At the PBE0-D3(BJ)//ωB97X-D3(BJ) level, dissociative electron ionisation of an isolated GeF4(PH3) molecule into GeF4⁺, neutral PH3 and 2 outgoing electrons (remark: not checked against measurements) shows a 0 K thermochemical limit for the reaction of 14.67 eV.

At the PBE0-D3(BJ)//ωB97X-D3(BJ) level, dissociative electron ionisation of an isolated Se(NH2)2 molecule into Se(NH2)⁺, neutral NH2 and 2 outgoing electrons (remark: not checked against measurements) shows a 0 K thermochemical limit for the reaction of 10.85 eV.